Computed values

Task: estimate the DFT (r2SCAN) result for interstitial O near the interface of amorphous HfO2 on amorphous In3GaZn2O8 (5.4 Å into the amorphous In3GaZn2O8 from interface 2, bonded to 2 O at charge +2, bonded to 2 In + 1 Zn at charge -2, Fermi level at the VBM of amorphous In3GaZn2O8, against O2 molecules) (remark: one site in one model; includes a wider rearrangement of the stack; the defect moves or rebonds away from this site; not converged with the cell's size; its depth differs with its charge; not checked against measurements).
Answer: E_f (q = -1) 1.33 eV and E_f (q = -2) 1.73 eV

Q: What does HSE06 ΔSCF on r²SCAN geometries give for the amorphous oxide of In and Zn in the atomic ratio 5:1 (defect-free, melt-quenched sample 7) (remark: such values missed their lab check; a learned potential made the glass)?
A: The shift in mean XPS binding energy difference (O 1s − In 3d), referenced to crystalline In2O3 is -0.14 eV and the shift in mean XPS binding energy difference (O 1s − Zn 2p), referenced to crystalline ZnO is -0.51 eV.

Q: What does r²SCAN+rVV10 give for a gain peak (mostly the symmetric Si-H stretch of SiH2 bonded to Cl and Si) in the infrared difference spectrum (after less before, reacting groups only, field normal to the surface, 20 cm-1 line width) of the step SiH2Cl2(g) → SiH2Cl* + Cl* (at the two atoms of one dimer (bare Si and bare Si)) on otherwise hydrogen-saturated 2×1 silicon (001) surface (2.4 nm² surface cell) (remark: not checked against measurements; the product may have lower forms)?
A: The IR intensity gained per cell (single-line equivalent at equal height) is 5.7 km/mol.

Q: What does RPBE on r²SCAN geometries give for vanadium diffusing interstitially in Ti2AlN in P63/mmc?
A: The magnetic moment of V in the lowest-energy state is 0.85 μB.

Task: estimate the PBEsol on r²SCAN geometries result for vacancy-assisted Nb migration in Mo3Al in Pm-3n (substitutional on the Mo site, paired with V_Mo) (remark: not checked against measurements; an upper bound; activation energies built on it missed their lab check).
Answer: barrier to long-range 3D migration 3.60 eV and E_saddle,max (solute hops) − E_min (solute–vacancy pair) 3.46 eV

Q: What does harmonic transition-state theory on r²SCAN+rVV10//rev-vdW-DF2 give for the reaction SiF3* → SiF2* + F* on Pt(111) (remark: the same calculation in rev-vdW-DF2 missed its lab check on barriers)?
A: The log10 k_fwd (s⁻¹) at 200 °C is -5.8, the log10 k_fwd (s⁻¹) at 300 °C is -2.5, the log10 k_fwd (s⁻¹) at 400 °C is -0.2 and the common logarithm of the rate constant of the back reaction in s⁻¹ per site, at 300 °C and unit coverages is 10.2.

Task: estimate the PBEsol ΔSCF on r²SCAN+rVV10 geometries result for a surface Zr atom (bonded to 6 O, and to N of the adsorbate; 1.3 Å below the adsorbate-free surface's top heavy atom) beside the adsorbed product of the step O-H* + O-Hf(NMe2)3* → (O)2Hf(NMe2)2* + HNMe2 (earlier: Hf(NMe2)4 binds at O-H and loses NMe2 as HNMe2) on monoclinic ZrO2(-111) hydroxylated to 4.5 bridged OH groups/nm² (surface coverage 0.75 nm⁻²) (remark: its lab check passed, but had no case like this; the product may have lower forms; less sure for a transition metal in a compound).
Answer: Zr 3d5/2 BE shift from the substrate signal -0.11 eV

Q: What does hybrid DFT (HSE06) give for Si at the La position adjacent to Zr at the La position in hexagonal lanthanum oxide in P-3m1 (charge +1, spin 1/2, about Cs symmetry, nucleus: O with 1 Si at 1.65 Å, 1 Zr at 2.45 Å and 2 La at 2.62 Å, 2.45 Å from the atom with the most spin) (remark: this charge is never the stable one)?
A: The ¹⁷O A_iso is -17.0 MHz, the ¹⁷O anisotropic HFCC A_aniso (A∥ = A_iso + 2A_aniso) is -1.08 MHz, the nuclear quadrupole coupling constant of ¹⁷O is -3.03 MHz, the ηQ is 0.22, the site spin magnetisation (Voronoi-cell integration) is 0.043 electrons and the local s-channel spin population (PAW-sphere projection) is 0.002 electrons.

Q: What does harmonic transition-state theory on optB88-vdW//rev-vdW-DF2 give for the reaction Ir(EtCp)(chd)* + O* → Ir(cyclo[C(CHCH3)CHCHCHCH])(chd)* + OH* on Ir(111) precovered with 5.0 O per nm² (1.61 nm² cell, chd: 1,3-cyclohexadiene) (remark: the same calculation in rev-vdW-DF2 missed its lab check on clean surfaces' barriers; an adsorbed state may be short-lived; may be too fast, as any rise to the separated fragments isn't counted)?
A: The log10(kf/s⁻¹) at 200 °C, per site at unit coverages is 1.8, the log10(kf/s⁻¹) at 300 °C, per site at unit coverages is 3.8 and the log10(kf/s⁻¹) at 400 °C, per site at unit coverages is 5.2.

Task: estimate the result of a mean-field microkinetic model on optB88-vdW//rev-vdW-DF2 (worse than guessing on published processes) for thermal atomic layer deposition of Ni2Si on the Ni-terminated (100) surface of δ-Ni2Si, indexed with b < a < c, using alternating CpNiNO and SiH4 pulses, CpNiNO first (doses: 10 Pa for 2 s then 100 Pa for 10 s, with 5 s purges) (remark: this model missed its lab check; the precursor already loosens a ligand as it lands; the model has no sink for the precursor's carbon, so any that stays limits growth; saturation is unsure, as dense layers rebuild the surface; no growth of Ni2Si; that may be false, as this functional puts deposition too far uphill; a gap in growth may be false, as a full layer can jam in the model).
Answer: net growth per cycle (GPC) of Ni at 200 °C 0.00 atoms/nm² and net growth per cycle (GPC) of Si at 200 °C 0.00 atoms/nm²

Q: What does HISS give for Bi at the Y position in cubic yttrium oxide (at the Y site with 6 O neighbors (average distance 2.28 Å), spin moment 0 μB in the 0 charge state and 1 μB in the -1 charge state) (remark: one charge is never the lowest (negative U); the host also self-traps holes; such values missed their lab check)?
A: The PL band width W(0 K) for hole capture by the -1 state is 0.50 eV.

Q: What does rev-vdW-DF2 give for the reaction cyclo[C(CH3)N(CH3)SiHN(CH3)]* → SiHN(C(CH3)(NCH3))(CH3)* on Ni/Si-terminated NiSi(010) (axes b < a < c)?
A: The TS Si···N distance (bond cleavage) is 2.41 angstrom, the abs(ν_imag) at the TS, rigid slab is 148 cm⁻¹, the net charge on the adsorbate at the saddle point (Bader partitioning) is -1.01 e and the zero-point vibrational energy correction to the forward reaction barrier is -0.03 eV.

Task: estimate the CCSD(T)//ωB97X-D3(BJ) result for the gas-phase dissociative ionization e⁻ + GaCl2(NEtMe) → GaCl(NEtMe)⁺ + Cl + 2 e⁻ (remark: not checked against measurements).
Answer: thermochemical reaction threshold ΔE(0 K) 11.32 eV

Q: What does PBEsol at r²SCAN's lattice give for Si at the B position adjacent to H in an interstitial position in BN (boron nitride) in F-43m (charge 0, C3v symmetry, local vibrational mode: the highest of 2, mainly a stretch of Si-H)?
A: The harmonic wavenumber ν̃ is 2587 cm⁻¹.

Task: estimate the optB88-vdW on rev-vdW-DF2 geometries result for an ordered monolayer of the phosphonic acid C6H7O3P (R-PO(OH)2 → RPO3H* + ½ H2, R = phenyl) on bare Rh(111) (4.6 molecules per nm², 2 per cell) (remark: this kind of calculation missed its lab check; such changes were mostly too negative; noisy by about 0.05 eV).
Answer: WF shift vs. uncoated substrate -2.34 eV

Task: estimate the HSE06 ΔSCF result for a Hf atom (bonded to 6 O at 1.98 to 2.37 Å; 5.6 Å from the defect's centre; 1.3 Å into the amorphous HfO2 from the interface) at an O vacancy with added H (charge +3; 4.2 Å into the amorphous InGa3Zn2O8 from the interface) in a stack of all-amorphous HfO2-on-InGa3Zn2O8 stack (remark: atoms' shifts narrowly missed their lab check; one small model of the interface; includes a wider rearrangement of the stack; atoms move off their sites; the passivant doesn't stay bonded at the defect; the frozen core made Hf's shifts 21% too large in test molecules).
Answer: ΔBE(Hf 4f) vs. the interior mean of defect-free amorphous HfO2 0.42 eV

Task: estimate the r²SCAN ΔSCF on r²SCAN+rVV10 geometries result for a Cl atom (bonded to Ta, and to Si of the surface; Cl-Ta 2.85 Å, Cl-surface Si 2.08 Å) of intact adsorbed TaCl5 on bare β-Si3N4 (0001) surface (surface coverage 0.67 nm⁻²) (remark: not checked against measurements; the surface is metastable, as it has a lower form; partly dissociated, with a bond stretched by over 18%).
Answer: Cl 2p3/2 CLS relative to gas-phase TaCl5 (Cl bonded to Ta, averaged over 5 atoms) -0.10 eV, initial-state contribution to the Cl 2p3/2 core-level shift relative to Cl bonded to Ta in gaseous TaCl5, a mean over 5 such atoms 0.92 eV and final-state component of the Cl 2p3/2 core-level shift (CLS) vs. Cl bonded to Ta in gas-phase TaCl5, mean of 5 such atoms -1.02 eV

Task: estimate the transition-state theory on RPBE result for a single Au adatom at a close-packed step of fcc Co(100) (remark: the same calculation in r2SCAN+rVV10 missed its lab check on barriers).
Answer: hop-over (roll-over) step-descent rate per path at 25 °C 8600 s⁻¹, hop-over (roll-over) step-descent rate per path at 100 °C 380000 s⁻¹, hop-over (roll-over) step-descent rate per path at 250 °C 2.9e+07 s⁻¹ and hop-over (roll-over) step-descent rate per path at 400 °C 3.2e+08 s⁻¹

Task: estimate the DFT (r2SCAN) result for an excess bromine atom in a-WSi2 (in one cell, at the most stable site, with nearby atoms W 2.50, W 2.57, Si 2.77 Å away) (remark: a most stable site has a host atom moved to another place, and a lower one may have been missed; a learned potential made the glass).
Answer: QTAIM charge on Br -0.54 e, est. partial vol. of Br 22.6 Å³ and max. host atom displacement (Si moves most) 2.32 angstrom

Q: What does r²SCAN-D4//ωB97X-D3(BJ) give for gaseous Mo(CO)3 (name: tricarbonylmolybdenum)?
A: The EA_adiab is 1.35 eV.

Task: estimate the HSE06 at r²SCAN's lattice result for Ti at the Ga position adjacent to H in an interstitial position in monoclinic gallium oxide (charge +1, at a 6-fold site of Ga, C1 symmetry, local vibrational mode: the highest of 2, mainly a stretch of O-H) (remark: rough, as the stretch pulls hard on its neighbours).
Answer: harmonic wavenumber ν̃ 3494 cm⁻¹

Task: estimate the HISS result for an O vacancy complexed with added hydrogen near the interface of a GeO2 film with its Ge(001) substrate (0.4 Å deep in a-GeO2, measured from interface 1) (remark: one site in one model; the passivant doesn't stay bonded at the defect; not checked against measurements).
Answer: binding energy of H relative to a free H atom (positive if bound), charge state +2 before and after binding 1.83 eV, binding energy of H relative to a free H atom (positive if bound), charge state 0 before and after binding 2.11 eV, binding energy of H relative to a free H atom (positive if bound), charge state -1 before and after binding 3.13 eV and Eb vs. free H atom (EF = EC of Ge, positive if bound) 2.67 eV

Task: estimate the r²SCAN+rVV10//rev-vdW-DF2 result for SiH3 on the (321) surface of molybdenum precovered with 7.2 chlorine atoms per nm² (supercell area of 1.11 nm²) (remark: the same calculation in rev-vdW-DF2 missed its lab check on clean surfaces).
Answer: energy of formation from SiH4(g) and H2(g) -2.07 eV and E_ads − E_ads(clean surface), positive if weaker 0.67 eV

Q: What does DFT (PBEsol) give for the band of the bend of NH bonded to three Ga (the lower in wavenumber of 2 such; one mode per cell) at the reacting site before the step N-H* + HfCl4 → N-HfCl3* + HCl on GaN(10-10), with one NH2 on each top Ga and one H on each top N (1.0 nm² cell)?
A: The band position (harmonic approximation) is 978 cm⁻¹.

Q: What does BEEF-vdW on rev-vdW-DF2 geometries give for an ordered monolayer of the alcohol C4H10O (R-OH → RO* + ½ H2, R = butyl) on (111) face of bare silver (5.56 molecules/nm², 2 per cell) (remark: this kind of calculation missed its lab check; such changes were mostly too negative)?
A: The WF shift vs. uncoated substrate is -0.47 eV.

Q: What does DFT (r2SCAN) give for chlorine incorporated in place of oxygen in an amorphous oxide of In, Ga and Zn in the atomic ratio 1:3:6 (O site, original bond lengths 1.83 Å (Ga) and 1.94, 1.94, 2.40 Å (Zn)) (remark: a learned potential made the glass; not checked against measurements; one site in one model)?
A: The Fermi level, counted upwards from the conduction band minimum, at which the ion takes two electrons and parts into a neutral O vacancy and a distant ion (charge +1) is 0.36 eV.

Task: estimate the optB86b-vdW on r²SCAN geometries result for dissolved Mg in Mo2C in Pbcn (rich limits set by the pure elements or spontaneous vacancies, ignoring other compounds) (remark: the same calculation in r2SCAN missed its lab check).
Answer: Q (V_Mo mechanism, equilibrium, Mo-rich, from the most stable site) 5.37 eV and equilibrium Ea for Mo-vacancy-assisted diffusion from the ground-state site, C-rich 5.09 eV

Q: What does DD-PBE0 on HSE06 geometries give for Ba at the Hf position adjacent to Nb at the Hf position in baddeleyite-type hafnium oxide (charge 0, spin 1/2, about C1 symmetry, nucleus: Hf with 7 O at 2.03 to 2.22 Å, 2.17 Å from the atom with the most spin) (remark: this charge is never the stable one; the isotropic part lacks core polarization)?
A: The isotropic component of the ¹⁷⁷Hf hyperfine tensor is -9.45 MHz and the ¹⁷⁷Hf anisotropic hyperfine parameter b (A∥ = a + 2b) is -0.52 MHz.

Q: What does rev-vdW-DF2 give for RuCl4* on Al-terminated RuAl(100) precovered with 14.9 Al*/nm² (supercell area of 1.07 nm²) (remark: this method missed its lab check on clean surfaces; an adsorbed state may be short-lived; the layer is metastable)?
A: The surface binding energy of the adsorbate, Eb (negative if bound) is -5.81 eV and the E_ads − E_ads(clean surface), positive if weaker is 1.03 eV.

Task: estimate the LAK on r²SCAN geometries result for an In atom (neighbours O at 2.05, 2.14, 2.15 and 2.22 Å; nearest metal Zn at 2.91 Å; 2.17 Å from the defect) with the most spin in its sphere at an O vacancy with one H 3.1 Å away (charge 0; as H on metal; the missing O was bonded to 3 In and 1 Zn; the metals nearest to the vacant site are In at 1.8 Å, In at 2.2 Å, In at 2.2 Å, In at 3.4 Å and In at 3.5 Å) in amorphous oxide of In and Zn in the atomic ratio 2:1 (remark: not checked against measurements; a learned potential made the glass; the structure isn't a minimum in HSE06; the isotropic part lacks core polarization; this form is never the stable one in HSE06).
Answer: ¹¹⁵In isotropic hyperfine coupling constant 935 MHz, smallest-magnitude principal value of the ¹¹⁵In hyperfine tensor 856 MHz, principal hyperfine parameter Aii of ¹¹⁵In (second largest in magnitude) 857 MHz and largest-magnitude eigenvalue of the In-115 hyperfine matrix 1092 MHz

Task: estimate the rev-vdW-DF2 on r²SCAN+rVV10 geometries result for one Cl atom on free-standing monolayer h-BN with a single-ring six-atom nanopore (atom at the site where it lands).
Answer: total magnetization 1 μB

Q: What does rev-vdW-DF2 give for NiCp(NO) adsorbed on Al/Ni-terminated NiAl(110) precovered with 4.3 C2H5 per nm² (supercell area of 0.94 nm²) (remark: the layer rearranges into a higher form than its reference, and a lower one may exist)?
A: The adsorbate net charge from Bader charge analysis is -1.69 e, the work-function difference between the surface with and without the adsorbate is -0.56 eV and the highest harmonic wavenumber of the adsorbate is 3166 cm⁻¹.